Simulation summary

Ni3O2Se4 in R3 was studied in rVV10 (remark: doubtful: the cell and its end members may not have kept one structure), where its mixing enthalpy with respect to P-3m1 NiO2 and P-3m1 NiSe2 equals 179.8 meV per atom. Within HSE06 hybrid DFT, Ni3O5Se in R3 (remark: doubtful: it includes the strain energy of another functional's geometry) is found to have a mixing enthalpy with respect to P-3m1 NiO2 and P-3m1 NiSe2 of -20.50 meV per atom.